First-principles data

HSE06 with spin–orbit coupling predicts that SrZnSn [P6_3/mmc] has a undoped conductivity over relaxation time (a, 300 K) of 20 ×10¹⁸ per Ω m s, a undoped conductivity over relaxation time (a, 600 K) of 26 ×10¹⁸ per Ω m s, a undoped conductivity over relaxation time (a, 900 K) of 34 ×10¹⁸ per Ω m s, a undoped conductivity over relaxation time (c, 300 K) of 8.4 ×10¹⁸ per Ω m s, a undoped conductivity over relaxation time (c, 600 K) of 10 ×10¹⁸ per Ω m s and a undoped conductivity over relaxation time (c, 900 K) of 12 ×10¹⁸ per Ω m s.
r2SCAN predicts that ErS2 [P21/c] has a static dielectric constant of 21.5.
HSE06 with spin–orbit coupling predicts that electrons in Ag5BiSe4 [Immm] has a Seebeck coefficient at 600 K (doping 1e+18 per cm³) of -87 μV/K, a Seebeck coefficient at 600 K (doping 1e+19 per cm³) of -310 μV/K, a Seebeck coefficient at 600 K (doping 1e+20 per cm³) of -153 μV/K and a Seebeck coefficient at 600 K (doping 1e+21 per cm³) of -67 μV/K.
HSE06 with spin–orbit coupling gives free carriers (electrons) in zinc triflate [R-3] a highest power factor over relaxation time (300 K) of 5.2 ×10¹⁰ W/(m K² s), a highest power factor over relaxation time (600 K) of 8.6 ×10¹⁰ W/(m K² s) and a highest power factor over relaxation time (900 K) of 8.9 ×10¹⁰ W/(m K² s).
HSE06 with spin–orbit coupling gives MgSb2Te4 [R-3m] a undoped conductivity over relaxation time (a, 300 K) of 8e-05 ×10¹⁸ per Ω m s, a undoped conductivity over relaxation time (a, 600 K) of 0.027 ×10¹⁸ per Ω m s, a undoped conductivity over relaxation time (a, 900 K) of 0.27 ×10¹⁸ per Ω m s, a undoped conductivity over relaxation time (c, 300 K) of 2.8e-05 ×10¹⁸ per Ω m s, a undoped conductivity over relaxation time (c, 600 K) of 0.0095 ×10¹⁸ per Ω m s and a undoped conductivity over relaxation time (c, 900 K) of 0.11 ×10¹⁸ per Ω m s.
r2SCAN gives HfCu2P2 [P-3m1] a highest phonon energy of 48 meV.
r2SCAN gives ZnCrTiS4 [Imma] (at 600 K) a frequency below which heat is carried (50%) of 51 cm-1 and a frequency below which heat is carried (90%) of 138 cm-1.
r2SCAN and r2SCAN+rVV10 predicts that ZnIn2Se3S [P1] has a highest polar longitudinal frequency of 327 cm-1.